Q: What does HSE06-D3//r²SCAN+rVV10 give for adsorbed CH3CO2H on the bare (111) facet of Cu2O (coverage 0.81 per nm², intact)?
A: The E_slab+ads − E_slab − E_ads,free is -1.68 eV.

Q: What does scalar-relativistic PBE0 give for an isolated pair of neutral Mg and Ga atoms (lowest electronic state found, relative to the separate atoms) (remark: not checked against measurements)?
A: The E_int at R = 0.2 Å is 7111.2 eV, the E_int at R = 0.25 Å is 4516.3 eV, the E_int at R = 0.3 Å is 2954.4 eV, the E_int at R = 0.35 Å is 2002.8 eV, the E_int at R = 0.4 Å is 1399.2 eV and the E_int at R = 0.45 Å is 1004.7 eV.

Q: What does harmonic transition-state theory on optB88-vdW//rev-vdW-DF2 give for the H-elimination step cyclo[CH(CH2CH3)CH2CH2CH2CH2]* → cyclo[C(CH2CH3)CH2CH2CH2CH2]* + H* on an Ru(0001) slab (remark: the same calculation in rev-vdW-DF2 missed its lab check on barriers)?
A: The base-10 logarithm of the forward reaction rate constant in s⁻¹ at 200 °C is 3.4, the base-10 logarithm of the forward reaction rate constant in s⁻¹ at 300 °C is 5.0, the base-10 logarithm of the forward reaction rate constant in s⁻¹ at 400 °C is 6.1, the log10(k_rev/s⁻¹) at 300 °C, per site at unit coverages is 6.7 and the log10 of the reactive sticking probability at 300 °C is -3.4.

Q: What does PBEsol ΔSCF on r²SCAN+rVV10 geometries give for a surface Hf atom (bonded to 6 O, and to O of the adsorbate; 3.2 Å below the adsorbate-free surface's top heavy atom) beside intact adsorbed tBuCOOH on amorphous HfO2 surface with OH at an areal density of 6.7 nm⁻² (coverage 0.84 per nm²) (remark: its lab check passed, but had no case like this; one small patch, and a learned potential made the glass; at best metastable, as a reacted form is lower; less sure for a transition metal in a compound)?
A: The EB(Hf 4f7/2) − EB(substrate Hf 4f7/2) is 0.31 eV.

Task: estimate the optB88-vdW//rev-vdW-DF2 result for the reaction TiCpNCl3* → TiCpNCl2* + Cl* on N/Ti-terminated TiN(100) (remark: this method puts whole depositions too far uphill).
Answer: reaction energy at infinite separation of the adsorbed species -0.01 eV

Task: estimate the r²SCAN+rVV10 result for triethylaluminium adsorbed on clean (110) surface of tungsten (1.13 nm² cell) (remark: a lower, reacted state exists).
Answer: dipole moment change per cell upon adsorption (positive end outward = positive) 0.69 e Å, change in work function upon adsorption -1.10 eV, ZPE correction to E_ads -0.05 eV and entropy of adsorption in the harmonic approximation at 250 °C and 1 bar -229 J/(mol K)

Q: What does HSE06 give for Ti on Ga's site in zinc-blende GaP [F-43m] (in its lowest form at each charge) (remark: not checked against measurements)?
A: The minimum principal component of the elastic dipole tensor for q = 0 (positive = expansive) is 2.7 eV, the intermediate eigenvalue of the elastic dipole tensor in charge state 0 (positive for lattice expansion) is 2.7 eV and the elastic dipole tensor, max. principal value (q = 0, > 0 for expansion) is 4.4 eV.

Q: What does CCSD(T)//ωB97X-D3(BJ) give for the gas-phase dissociative ionization e⁻ + Bi(OMe)2 → Bi(OMe)⁺ + OCH3 + 2 e⁻ (remark: not checked against measurements)?
A: The thermochemical threshold at 0 K is 9.80 eV.